{"compound": "tungsten silicide WSi₂", "space_group": "I4/mmm", "system": "free-standing (001) nanofilm (thickness 0.39 nm), slab of 3 atomic planes cleaved to leave Si 1.29 Å above the underlying W plane on each face, conduction along [010] at 300 K", "method": "PBEsol + non-self-consistent spin-orbit coupling on rescaled r²SCAN geometries", "remark": "not checked against measurements; a lower magnetic state may have been missed", "Sharvin conductance per unit width [G₀/nm]": 6.46, "Sharvin conductance per unit cross section GSh/A [×10¹⁵ S/m²]": 1.28, "ratio of ballistic conductance per cross-sectional area to that of the bulk": 9.79, "CRTA conductivity divided by the bulk value at identical τ": 6.29}